Calculated properties

Crystal & System & Theory & Remark & Result \\
\hline
hydroxylated h-La2O3(0001) with 10.0 OH nm⁻² & Cl atom (in Cl3Zr; bonded to Zr, and to La of the surface; accepting 2 H bonds from O; one of 2 alike) of the adsorbed product of the step O-H* + ZrCl4 → O-ZrCl3* + HCl, surface concentration Γ = 0.83 nm⁻² & r2SCAN ΔSCF on r2SCAN+rVV10 geometries & not checked against measurements; one of several forms of this termination; the surface is metastable, as it has a lower form; the product may have lower forms & Cl 2p3/2 CLS in the initial-state approximation, relative to Cl bonded to Zr in isolated ZrCl4 molecules -2.73 eV \\
Cl-terminated Si(100)-(2×1) (one Cl per dimer atom) & Cl atom (in Cl2S, which has no bond to the surface; bonded to S; one of 2 alike) of reacted SOCl2 (split into Cl2S (with no bond to the surface) and O (on Si)), surface concentration Γ = 0.85 nm⁻² & r2SCAN ΔSCF on r2SCAN+rVV10 geometries & not checked against measurements; other products may be lower & Cl 2p3/2 CLS in the initial-state approximation, relative to Cl bonded to S in isolated SOCl2 molecules 0.05 eV \\